formula  space group  functional  bulk modulus [GPa]
PoAsBr  P3m1, No. 156  vdW-DF-cx  45